Simulation summary

tetragonal CaSn2Sb2 (I4/mmm, No. 139), at p = 4 GPa by PBE+D3 → volume 28.5 Å³/atom
trigonal Nb3CP2 (P-3m1, No. 164) by MACE-MPA-0 (machine-learned potential) → shear modulus (Hill average) 69.80 GPa, Young's modulus (Hill average) 182.7 GPa, elastic constant C11 268.2 GPa, elastic constant C12 90.80 GPa, elastic constant C13 129.3 GPa, elastic constant C33 203.2 GPa
TiSSe, sheet by DFT-LDA (remark: doubtful) → work function 5.75 eV
Mg2CdZnTe4 (P3m1), P3m1 order with 30% unlike pairs by DFT (PBEsol) → volume 32.2 Å³/atom
rhombohedral Al2TeSe (R3m, No. 160) by revPBE+D3(BJ) → energy of formation -0.38 eV/atom
trigonal NbWCN (P3m1, No. 156), (0001) in-plane biaxial strain of +2.25% by DFT-LDA → density of states within about 0.2 eV of the Fermi level 0.179 states/eV per atom, mean Fermi velocity 3.095 10⁵ m/s
hexagonal WMoSe4 (P-6m2, No. 187), (0001) in-plane biaxial strain of +1.5% by PBE+D3(BJ) → energy relative to the unstrained cell 5.922 meV/atom, mean in-plane stress, positive in tension 3.219 GPa
tetragonal PdAu2In2Sb (P-4m2, No. 115) by r2SCAN+rVV10 → theoretical band gap 0.00 eV